r2SCAN+rVV10 run on monoclinic ErHOSe [C2/m, #12] finished: mean atomic volume = 16 Å³/atom
r2SCAN meta-GGA run on U2ZnGa3 [P63/mmc] finished: highest magnetic moment on any atom = 1.84 μ_B, μ0M = 0.00 T, absolute value of the spin polarization at EF = 0.00 %, energy advantage of parallel spin alignment over the best alternative arrangement = -93 meV per magnetic atom
r2SCAN+U run on TiNb2O5 [P-1] finished: density = 5.47 g/cm3, ΔE vs. competing phases = 29 meV atom⁻¹
r2SCAN meta-GGA run on monoclinic intermetallic PbSn₂ [C2/m, #12], (100) slab finished: surface energy γ = 0.5 J m-2